Simulation summary

## BaPd2Ga (space group R-3m), (10-10) surface, 7.6 Å film
DFT (r2SCAN) results
work function: 3.1 eV

## rhombohedral AlBAs2 (space group R3m, rhombohedral)
hybrid DFT (HSE06) results
computed widest gap near the Fermi level: 1.493 eV
computed gap between filled and empty levels: 1.493 eV